TlRe3Se4Cl2 (space group P-1) by r2SCAN+rVV10 → mean Bader basin volume V_Bader of Tl 31.2 Å³, mean Bader basin volume V_Bader of Re 14.0 Å³, mean Bader basin volume V_Bader of Se 27.5 Å³, mean Bader basin volume V_Bader of Cl 26.5 Å³
Co3Rh2Ga8 (space group Cmmm, #65) by r2SCAN → mean Bader basin volume V_Bader of Co 12.9 Å³, mean Bader basin volume V_Bader of Rh 19.4 Å³, mean Bader basin volume V_Bader of Ga 13.9 Å³
Ga2GeSb (space group I-42d, #122) by r2SCAN+rVV10 → mean Bader basin volume V_Bader of Ga 20.4 Å³, mean Bader basin volume V_Bader of Ge 26.2 Å³, mean Bader basin volume V_Bader of Sb 34.8 Å³
Sc4Hf2Sn3N3 (space group C2/c) by r2SCAN → mean Bader basin volume V_Bader of Sc 10.7 Å³, mean Bader basin volume V_Bader of Hf 14.6 Å³, mean Bader basin volume V_Bader of Sn 29.3 Å³, mean Bader basin volume V_Bader of N 14.0 Å³
Mn3Cr3S8 (space group R-3m) by r2SCAN → mean Bader basin volume V_Bader of Mn 12.7 Å³, mean Bader basin volume V_Bader of Cr 9.7 Å³, mean Bader basin volume V_Bader of S 24.0 Å³
Ta4VMo (space group P4/mmm) by r2SCAN → mean Bader basin volume V_Bader of Ta 17.8 Å³, mean Bader basin volume V_Bader of V 12.7 Å³, mean Bader basin volume V_Bader of Mo 17.9 Å³
La3Y2Mg (space group P4/mmm, #123) by r2SCAN → mean Bader basin volume V_Bader of La 35.8 Å³, mean Bader basin volume V_Bader of Y 35.8 Å³, mean Bader basin volume V_Bader of Mg 29.1 Å³
Rb6RuF12 (space group R-3) by r2SCAN → mean Bader basin volume V_Bader of Rb 27.5 Å³, mean Bader basin volume V_Bader of Ru 9.4 Å³, mean Bader basin volume V_Bader of F 18.6 Å³
Sr2Ni2In (space group Cmmm, #65) by r2SCAN → mean Bader basin volume V_Bader of Sr 20.0 Å³, mean Bader basin volume V_Bader of Ni 22.0 Å³, mean Bader basin volume V_Bader of In 37.8 Å³
K3Sc2NpS6 (space group C2/m) by r2SCAN → mean Bader basin volume V_Bader of K 20.8 Å³, mean Bader basin volume V_Bader of Sc 10.5 Å³, mean Bader basin volume V_Bader of Np 20.7 Å³, mean Bader basin volume V_Bader of S 31.7 Å³
Zr6AuIn (space group P4/mmm, #123) by r2SCAN → mean Bader basin volume V_Bader of Zr 19.1 Å³, mean Bader basin volume V_Bader of Au 29.8 Å³, mean Bader basin volume V_Bader of In 28.4 Å³
Pt14CuGa (space group Amm2) by r2SCAN → mean Bader basin volume V_Bader of Pt 15.7 Å³, mean Bader basin volume V_Bader of Cu 10.3 Å³, mean Bader basin volume V_Bader of Ga 10.4 Å³
Sc2NiPd (space group Fm-3m, #225) by r2SCAN → mean Bader basin volume V_Bader of Sc 10.9 Å³, mean Bader basin volume V_Bader of Ni 20.6 Å³, mean Bader basin volume V_Bader of Pd 24.9 Å³
Cs4NaU3O12 (space group Im-3m, #229) by r2SCAN → mean Bader basin volume V_Bader of Cs 29.8 Å³, mean Bader basin volume V_Bader of Na 9.7 Å³, mean Bader basin volume V_Bader of U 14.3 Å³, mean Bader basin volume V_Bader of O 15.1 Å³
C6H4Cl3NO2S (space group P2_1/c, #14) by r2SCAN+rVV10 → mean Bader basin volume V_Bader of C 10.4 Å³, mean Bader basin volume V_Bader of H 5.9 Å³, mean Bader basin volume V_Bader of O 18.3 Å³, mean Bader basin volume V_Bader of N 12.0 Å³, mean Bader basin volume V_Bader of S 6.4 Å³, mean Bader basin volume V_Bader of Cl 28.6 Å³
K2W3O9(TeO3) (space group P2_1/c, #14) by r2SCAN → mean Bader basin volume V_Bader of K 21.2 Å³, mean Bader basin volume V_Bader of W 8.9 Å³, mean Bader basin volume V_Bader of Te 16.5 Å³, mean Bader basin volume V_Bader of O 15.3 Å³
Ca2MgTeO6 (space group C2/m, #12) by r2SCAN → mean Bader basin volume V_Bader of Ca 11.8 Å³, mean Bader basin volume V_Bader of Mg 4.5 Å³, mean Bader basin volume V_Bader of Te 8.1 Å³, mean Bader basin volume V_Bader of O 13.5 Å³
La2CuRuO6 (space group P-1, #2) by r2SCAN+U → mean Bader basin volume V_Bader of La 17.8 Å³, mean Bader basin volume V_Bader of Cu 8.8 Å³, mean Bader basin volume V_Bader of Ru 10.3 Å³, mean Bader basin volume V_Bader of O 11.7 Å³
Cu3Au6Ga2 (space group P-1, #2) by r2SCAN → mean Bader basin volume V_Bader of Cu 11.4 Å³, mean Bader basin volume V_Bader of Au 18.9 Å³, mean Bader basin volume V_Bader of Ga 12.5 Å³
YAgO2 (space group P6_3/mmc, #194) by r2SCAN → mean Bader basin volume V_Bader of Ag 23.8 Å³, mean Bader basin volume V_Bader of Y 12.6 Å³, mean Bader basin volume V_Bader of O 14.8 Å³
silica (space group I-4, #82) by r2SCAN → mean Bader basin volume V_Bader of Si 2.7 Å³, mean Bader basin volume V_Bader of O 18.7 Å³
Sr2ZrPd3As4 (space group P-4m2, #115) by r2SCAN → mean Bader basin volume V_Bader of Sr 18.7 Å³, mean Bader basin volume V_Bader of Zr 16.2 Å³, mean Bader basin volume V_Bader of Pd 21.2 Å³, mean Bader basin volume V_Bader of As 23.3 Å³
Pd2AuSi4 (space group R-3m, #166) by r2SCAN → mean Bader basin volume V_Bader of Pd 18.2 Å³, mean Bader basin volume V_Bader of Au 21.6 Å³, mean Bader basin volume V_Bader of Si 14.1 Å³
TaV2Pt (space group P42/mmc) by r2SCAN → mean Bader basin volume V_Bader of Ta 14.7 Å³, mean Bader basin volume V_Bader of V 11.5 Å³, mean Bader basin volume V_Bader of Pt 23.1 Å³
YPS4 (space group P21/c) by r2SCAN+rVV10 → mean Bader basin volume V_Bader of Y 14.6 Å³, mean Bader basin volume V_Bader of P 9.8 Å³, mean Bader basin volume V_Bader of S 29.2 Å³
V6FeRu (space group Cmmm, #65) by r2SCAN → mean Bader basin volume V_Bader of V 11.3 Å³, mean Bader basin volume V_Bader of Fe 15.0 Å³, mean Bader basin volume V_Bader of Ru 19.3 Å³
Rb2LaPuSe4 (space group P2/m) by r2SCAN+rVV10 → mean Bader basin volume V_Bader of Rb 28.9 Å³, mean Bader basin volume V_Bader of La 22.3 Å³, mean Bader basin volume V_Bader of Pu 22.3 Å³, mean Bader basin volume V_Bader of Se 39.8 Å³
C7H8KNO3 (space group P2_1/c, #14) by r2SCAN+rVV10 → mean Bader basin volume V_Bader of K 19.0 Å³, mean Bader basin volume V_Bader of C 10.0 Å³, mean Bader basin volume V_Bader of O 17.1 Å³, mean Bader basin volume V_Bader of N 15.7 Å³, mean Bader basin volume V_Bader of H 4.7 Å³
Ti4ZnGeN2 (space group P-6m2, #187) by r2SCAN → mean Bader basin volume V_Bader of Ti 9.7 Å³, mean Bader basin volume V_Bader of Zn 20.6 Å³, mean Bader basin volume V_Bader of Ge 20.6 Å³, mean Bader basin volume V_Bader of N 11.4 Å³
calcium indium sulfide (space group Cmcm, #63) by r2SCAN → mean Bader basin volume V_Bader of Ca 13.5 Å³, mean Bader basin volume V_Bader of In 15.2 Å³, mean Bader basin volume V_Bader of S 27.0 Å³
Sc5SnS4 (space group I4/m, #87) by r2SCAN → mean Bader basin volume V_Bader of Sc 11.2 Å³, mean Bader basin volume V_Bader of Sn 33.1 Å³, mean Bader basin volume V_Bader of S 25.9 Å³
Y3ScSb4 (space group Cmmm) by r2SCAN+rVV10 → mean Bader basin volume V_Bader of Y 16.7 Å³, mean Bader basin volume V_Bader of Sc 12.7 Å³, mean Bader basin volume V_Bader of Sb 41.3 Å³